DFT results

When AlSiCN in P3m1, #156 is calculated with DFT (r2SCAN), the volume is 10.4 Å³/atom.